crystal  symmetry  method  result
CsLiTiS3  Cmcm  HSE06  calculated bandgap energy 2.11 eV
BiCdI  P21/m  r2SCAN shifted to the HSE06 gap+SOC  refractive index for 589 nm light polarised parallel to the b-axis 2.93; index of refraction at 28° to the a-axis for a wavelength of 589 nm 3.25; refractive index (589 nm, 14° from c) 4.31